We ran dielectric-dependent range-separated hybrid r2SCAN on Br_S point defect in suspended monolayer 1T-PtS2 and found that its highest stable charge is 1 e and its lowest stable charge is -1 e.
When Au_Hf in m-hafnium oxide is calculated with DD-RSH-CAM, the highest stable charge is 1 e and the lowest stable charge is -3 e.
We ran r2SCAN with HSE06 band edges on Rh_Si in β-silicon nitride (#176) (remark: a further charge may be stable) and found that its highest stable charge is 1 e.
We ran r2SCAN+rVV10 with HSE06 band edges on Si_Se in 2H-molybdenum diselenide (#194) (remark: a further charge may be stable) and found that its highest stable charge is 0.00 e and its lowest stable charge is -1 e.
We ran DD-RSH-CAM on interstitial Cl in zinc-blende GaAs (F-43m) (remark: a lower state may be missing; this method missed its lab check) and found that its highest stable charge is 1 e and its lowest stable charge is -1 e.
We ran DD-RSH-CAM on Li_i in zinc-blende boron arsenide (remark: a lower state may be missing; this method missed its lab check) and found that its highest stable charge is 1 e and its lowest stable charge is 0.00 e.
When Zn_i in tetragonal zirconia (#137) is calculated with r2SCAN with HSE06 band edges (remark: a further charge may be stable; a lower state may be missing), the highest stable charge is 2 e and the lowest stable charge is 0.00 e.
When W_i in wurtzite indium nitride (#186) is calculated with r2SCAN with HSE06 band edges (remark: a lower state may be missing; a further charge may be stable; the guest may have taken a host atom's site; this method missed its lab check), the highest stable charge is 6 e.